Calculated properties

| Compound | Case | Functional | Remark | Mean length of the bonds involved in the stretch [angstrom] |
|---|---|---|---|---|
| α-cristobalite SiO2(101) with 4.9 single silanols per nm² | band of the O-C stretch of CH3 bonded to O (mixed with the bend of CH bonded to two C and Hf; 2 modes per cell) at the reacting site after the step O-H* + Hf(MeCp)2Me(OMe) → O-Hf(MeCp)2(OMe)* + CH4, 1.6 nm² cell | rev-vdW-DF2 | the product may have lower forms | 1.427 |